First-principles data

gaseous SnMe2(iPr), name: isopropyldimethyltin / ωB97M-V//ωB97X-D3(BJ) / Sn 5p share of the extra electron's orbital in the relaxed anion 53 % / Sn 5s share of the extra electron's orbital in the relaxed anion 20 % / C 2p share of the extra electron's orbital in the relaxed anion 15 % / H 1s share of the extra electron's orbital in the relaxed anion 7 % / root-mean-square radius of the extra electron's orbital in the relaxed anion 2.1 Å
gaseous SnCl2(PMe3), name: dichloro(trimethylphosphine)tin / ωB97M-V//ωB97X-D3(BJ) / Sn 5p share of the extra electron's orbital in the relaxed anion 84 % / Cl 3p share of the extra electron's orbital in the relaxed anion 8 % / root-mean-square radius of the extra electron's orbital in the relaxed anion 2.1 Å
gaseous SnMe2(tBu), name: (tert-butyl)dimethyltin / ωB97M-V//ωB97X-D3(BJ) / Sn 5p share of the extra electron's orbital in the relaxed anion 55 % / Sn 5s share of the extra electron's orbital in the relaxed anion 20 % / C 2p share of the extra electron's orbital in the relaxed anion 15 % / H 1s share of the extra electron's orbital in the relaxed anion 6 % / root-mean-square radius of the extra electron's orbital in the relaxed anion 2.1 Å
gaseous SnCl(OMe), name: chloro(methoxo)tin / ωB97M-V//ωB97X-D3(BJ) / Sn 5p share of the extra electron's orbital in the relaxed anion 90 % / Cl 3p share of the extra electron's orbital in the relaxed anion 4 % / root-mean-square radius of the extra electron's orbital in the relaxed anion 2.1 Å
gaseous SnMe2Br2, name: dibromodimethyltin / ωB97M-V//ωB97X-D3(BJ) / Sn 5p share of the extra electron's orbital in the relaxed anion 34 % / Br 4p share of the extra electron's orbital in the relaxed anion 29 % / Sn 5s share of the extra electron's orbital in the relaxed anion 23 % / C 2p share of the extra electron's orbital in the relaxed anion 7 % / root-mean-square radius of the extra electron's orbital in the relaxed anion 2.3 Å
gaseous SnH3(SH), name: trihydrido(sulfanyl)tin / ωB97M-V//ωB97X-D3(BJ) / Sn 5p share of the extra electron's orbital in the relaxed anion 39 % / S 3p share of the extra electron's orbital in the relaxed anion 26 % / Sn 5s share of the extra electron's orbital in the relaxed anion 17 % / H 1s share of the extra electron's orbital in the relaxed anion 14 % / root-mean-square radius of the extra electron's orbital in the relaxed anion 2.4 Å
gaseous SnMeF, name: fluoro(methyl)tin / ωB97M-V//ωB97X-D3(BJ) / Sn 5p share of the extra electron's orbital in the relaxed anion 93 % / root-mean-square radius of the extra electron's orbital in the relaxed anion 2.2 Å
gaseous SnH(NMe2), name: (dimethylamido)hydridotin / ωB97M-V//ωB97X-D3(BJ) / Sn 5p share of the extra electron's orbital in the relaxed anion 90 % / N 2p share of the extra electron's orbital in the relaxed anion 7 % / root-mean-square radius of the extra electron's orbital in the relaxed anion 2.4 Å
gaseous SnMeI, name: iodo(methyl)tin / ωB97M-V//ωB97X-D3(BJ) / Sn 5p share of the extra electron's orbital in the relaxed anion 91 % / I 5p share of the extra electron's orbital in the relaxed anion 6 % / root-mean-square radius of the extra electron's orbital in the relaxed anion 2.2 Å
gaseous SnMe2I, name: iododimethyltin / ωB97M-V//ωB97X-D3(BJ) / Sn 5p share of the extra electron's orbital in the relaxed anion 43 % / Sn 5s share of the extra electron's orbital in the relaxed anion 23 % / C 2p share of the extra electron's orbital in the relaxed anion 15 % / I 5p share of the extra electron's orbital in the relaxed anion 10 % / H 1s share of the extra electron's orbital in the relaxed anion 4 % / root-mean-square radius of the extra electron's orbital in the relaxed anion 2.2 Å
gaseous SnEt3Cl, name: chlorotriethyltin / ωB97M-V//ωB97X-D3(BJ) / Sn 5p share of the extra electron's orbital in the relaxed anion 42 % / Sn 5s share of the extra electron's orbital in the relaxed anion 18 % / C 2p share of the extra electron's orbital in the relaxed anion 14 % / Cl 3p share of the extra electron's orbital in the relaxed anion 14 % / root-mean-square radius of the extra electron's orbital in the relaxed anion 2.2 Å
gaseous Sn(vinyl)3, name: trivinyltin / ωB97M-V//ωB97X-D3(BJ) / Sn 5p share of the extra electron's orbital in the relaxed anion 52 % / Sn 5s share of the extra electron's orbital in the relaxed anion 23 % / C 2p share of the extra electron's orbital in the relaxed anion 14 % / H 1s share of the extra electron's orbital in the relaxed anion 6 % / root-mean-square radius of the extra electron's orbital in the relaxed anion 2.1 Å
gaseous SnMe3(OSiMe3), name: trimethyl(trimethylsiloxo)tin / ωB97M-V//ωB97X-D3(BJ) (remark: the ion is at best metastable) / Sn 5p share of the extra electron's orbital in the relaxed anion 39 % / Sn 5s share of the extra electron's orbital in the relaxed anion 20 % / C 2p share of the extra electron's orbital in the relaxed anion 14 % / O 2p share of the extra electron's orbital in the relaxed anion 11 % / H 1s share of the extra electron's orbital in the relaxed anion 5 % / C 2s share of the extra electron's orbital in the relaxed anion 4 %
gaseous SnH2Cl, name: chlorodihydridotin / ωB97M-V//ωB97X-D3(BJ) / Sn 5p share of the extra electron's orbital in the relaxed anion 52 % / Sn 5s share of the extra electron's orbital in the relaxed anion 22 % / H 1s share of the extra electron's orbital in the relaxed anion 15 % / Cl 3p share of the extra electron's orbital in the relaxed anion 9 % / root-mean-square radius of the extra electron's orbital in the relaxed anion 2.0 Å
gaseous Sn(OMe)2, name: dimethoxotin / ωB97M-V//ωB97X-D3(BJ) / Sn 5p share of the extra electron's orbital in the relaxed anion 92 % / O 2p share of the extra electron's orbital in the relaxed anion 5 % / root-mean-square radius of the extra electron's orbital in the relaxed anion 2.2 Å
gaseous SnMeBr2, name: dibromo(methyl)tin / ωB97M-V//ωB97X-D3(BJ) / Sn 5p share of the extra electron's orbital in the relaxed anion 33 % / Sn 5s share of the extra electron's orbital in the relaxed anion 24 % / Br 4p share of the extra electron's orbital in the relaxed anion 22 % / C 2p share of the extra electron's orbital in the relaxed anion 15 % / root-mean-square radius of the extra electron's orbital in the relaxed anion 2.2 Å
gaseous SnH2(OMe), name: dihydrido(methoxo)tin / ωB97M-V//ωB97X-D3(BJ) / Sn 5p share of the extra electron's orbital in the relaxed anion 60 % / Sn 5s share of the extra electron's orbital in the relaxed anion 22 % / H 1s share of the extra electron's orbital in the relaxed anion 15 % / root-mean-square radius of the extra electron's orbital in the relaxed anion 1.9 Å
gaseous SnMe2(CF3), name: dimethyl(trifluoromethyl)tin / ωB97M-V//ωB97X-D3(BJ) / Sn 5p share of the extra electron's orbital in the relaxed anion 52 % / Sn 5s share of the extra electron's orbital in the relaxed anion 24 % / C 2p share of the extra electron's orbital in the relaxed anion 14 % / H 1s share of the extra electron's orbital in the relaxed anion 4 % / root-mean-square radius of the extra electron's orbital in the relaxed anion 2.0 Å
gaseous SnMe3(NCO), name: (isocyanato)trimethyltin / ωB97M-V//ωB97X-D3(BJ) / Sn 5p share of the extra electron's orbital in the relaxed anion 42 % / Sn 5s share of the extra electron's orbital in the relaxed anion 20 % / C 2p share of the extra electron's orbital in the relaxed anion 15 % / N 2p share of the extra electron's orbital in the relaxed anion 5 % / H 1s share of the extra electron's orbital in the relaxed anion 4 % / share of the extra electron's orbital in the relaxed anion that lies outside the free atoms' occupied shells 4 %
gaseous SnH2(tBu), name: (tert-butyl)dihydridotin / ωB97M-V//ωB97X-D3(BJ) / Sn 5p share of the extra electron's orbital in the relaxed anion 62 % / Sn 5s share of the extra electron's orbital in the relaxed anion 18 % / C 2p share of the extra electron's orbital in the relaxed anion 9 % / H 1s share of the extra electron's orbital in the relaxed anion 9 % / root-mean-square radius of the extra electron's orbital in the relaxed anion 2.1 Å